| Compound | Space group | Method | Result |
|---|---|---|---|
| AuInZrTe3 | Cmcm | r²SCAN+rVV10 | magnitude of the Zr quadrupole coupling constant 22.7 MHz; highest Zr NQR frequency 6.37 MHz |
| In7CuBa2 | P-4m2 | r2SCAN | worst-axis ρ0λ 41.9 ×10⁻¹⁶ Ω m² |
| Ag4Mg9Sc11 | Cmmm | r2SCAN | theoretical band gap 0.00 eV |
| Y2Ir3PdSi4 | P-4m2 | r2SCAN | small-sphere absorption in water over the 400–700 nm range 23 μm²/μm³; small-sphere absorption in water over the 700–1350 nm range 5.3 μm²/μm³ |
| AlTi4C3 | P6_3/mmc | r2SCAN | occupation n_3d per Ti atom 2.8; mean energy of the filled titanium 3d states measured from the Fermi level -2.76 eV; occupation n_3p per Al atom 2.4; mean energy of the filled aluminum 3p states measured from the Fermi level -2.48 eV; occupation n_2p per C atom 3.3; mean energy of the filled carbon 2p states measured from the Fermi level -3.28 eV |
| Cu5Cl7 | P-1 | HSE06 | theoretical band gap 0.00 eV |
| dibarium germanate (Ba2GeO4) | Pnma | r2SCAN | mean net atomic charge of Ba from Bader analysis 1.61 e; mean net atomic charge of Ge from Bader analysis 2.36 e; mean net atomic charge of O from Bader analysis -1.39 e |
| Ba2CuZrS5 | Cmc21 | r²SCAN+rVV10 | nearest-neighbour bond length d(Cu–S) 2.22 Å; nearest-neighbour bond length d(Zr–S) 2.49 Å; nearest-neighbour bond length d(Ba–S) 3.04 Å |